K2PaSe3 [C2/m] by r²SCAN+rVV10 -> formation enthalpy -1.7 eV/atom
La8Ni2C [C2/m] by r2SCAN meta-GGA -> formation enthalpy -0.1 eV/atom
Mn₃O₄F₂ [P2₁/c] by r²SCAN+U -> formation enthalpy -2.2 eV/atom
ordered Ba₀.₇₅Ca₀.₂₅Se [Cmmm] by r²SCAN+rVV10 -> formation enthalpy -2.3 eV/atom
Mg2(PO4)(OH)·3H2O [P21/c] by r2SCAN meta-GGA -> formation enthalpy -1.8 eV/atom
CuMg₂Sr₂ [C2/c] by r2SCAN meta-GGA -> formation enthalpy 0.0 eV/atom
BiSr₂LiS₄ [Imma] by r2SCAN meta-GGA -> formation enthalpy -1.6 eV/atom
BaPdPuS3 [P21/m] by r2SCAN meta-GGA -> formation enthalpy -1.8 eV/atom